{"compound": "double perovskite NbLa2LiO6", "method": "HSE", "mean atomic volume [Å³/atom]": 12.9}
{"compound": "GaTaTiC", "space_group": "P-3m1, trigonal", "method": "DFT-LDA", "mean density of states in a window of roughly ±0.2 eV centred on E_F [states/eV per atom]": 0.288}
{"compound": "SrCoF6", "space_group": "R-3m", "system": "+2.25% uniaxial strain along [1-100]", "method": "PET-OMat-S (machine-learned potential)", "mean atomic volume [Å³/atom]": 12.9}
{"compound": "Zr4CN2", "space_group": "I-4m2, tetragonal", "method": "rev-vdW-DF2", "mean atomic volume [Å³/atom]": 14.1}
{"compound": "B4N3P", "space_group": "P3m1", "method": "r²SCAN", "remark": "doubtful", "phonon-induced electrical resistivity parallel to the basal plane at 300 K [micro-ohm cm]": 45.96, "c-axis ρ_e-ph at 300 K [micro-ohm cm]": 74.62, "electron-phonon mass enhancement parameter λ": 0.197, "electron mean free path at 300 K [nm]": 18.60}
{"compound": "Heusler GaNi2Nb", "method": "r²SCAN", "remark": "without LO-TO splitting", "highest optical phonon frequency at Γ [cm⁻¹]": 204}
{"compound": "Y2B2O4SeS", "space_group": "Cm, monoclinic", "method": "r²SCAN", "remark": "doubtful", "orientationally averaged effective hole mass (harmonic average) [m0]": 0.821}
{"compound": "Cd2Hg2ZnS5", "space_group": "R3m", "system": "-1.5% biaxial strain in the (0001) plane", "method": "GGA-PBEsol", "total energy per atom referenced to zero strain [meV per atom]": 3.283, "average of the two in-plane principal stresses (tension taken as positive) [GPa]": -1.481}